Simulation summary

Q: What does r²SCAN give for tetragonal Co1 In5 Yb1 [P4/mmm, No. 123]?
A: The shear modulus is 40 GPa and the Young's modulus is 101 GPa.

Q: What does r²SCAN give for MgPt2Bi2 [I4/mmm]?
A: The shear modulus is 16 GPa and the Young's modulus is 45 GPa.

Task: estimate the r2SCAN+rVV10 result for tetragonal Ge1 Hg2 Te4 [I-4, No. 82].
Answer: shear modulus 16 GPa and Young's modulus 42 GPa

Q: What does PBE give for M'-O4TaTb?
A: The shear modulus is 68.3 GPa and the Young's modulus is 177 GPa.

Task: estimate the r2SCAN+rVV10 result for hexagonal Al1 Cs1 F4 [P-62m, No. 189].
Answer: shear modulus 27 GPa and Young's modulus 67 GPa

Task: estimate the r²SCAN result for tetragonal Be1 Li1 P1 [P4/nmm, No. 129].
Answer: shear modulus 46.1 GPa and Young's modulus 112 GPa

Q: What does r2SCAN+rVV10 give for PbCN2 [Pnma]?
A: The shear modulus is 15 GPa and the Young's modulus is 40 GPa.

Q: What does r2SCAN+rVV10 give for tetragonal Br1 Cl2 Cs1 Cu1 [I4/mcm, No. 140]?
A: The shear modulus is 13 GPa and the Young's modulus is 33 GPa.

Task: estimate the r²SCAN result for LaHg2 [P6/mmm] (no spin).
Answer: shear modulus 23 GPa and Young's modulus 60 GPa

Task: estimate the r2SCAN+rVV10 result for tetragonal Pt1 Se1 [P4<sub>2</sub>/mmc, No. 131].
Answer: shear modulus 23 GPa and Young's modulus 66 GPa

Task: estimate the r²SCAN result for rhombohedral Na1 O2 Ti2 [R-3m, No. 166].
Answer: shear modulus 99 GPa and Young's modulus 239 GPa

Q: What does r²SCAN give for rhombohedral O2 Rb1 Tl1 [R-3m, No. 166]?
A: The shear modulus is 29 GPa and the Young's modulus is 77 GPa.

Task: estimate the PBE result for cubic B6 Li1 [F-43m, No. 216].
Answer: shear modulus 176 GPa and Young's modulus 403 GPa

Task: estimate the r²SCAN result for rhombohedral Ga14 Li3 [R3m, No. 160].
Answer: shear modulus 29 GPa and Young's modulus 73 GPa

Task: estimate the r²SCAN result for Pd6BeTl2 [Fm-3m].
Answer: shear modulus 43 GPa and Young's modulus 117 GPa

Q: What does PBE give for rhombohedral F3 Na1 [R-3m, No. 166]?
A: The shear modulus is 4.6 GPa and the Young's modulus is 13 GPa.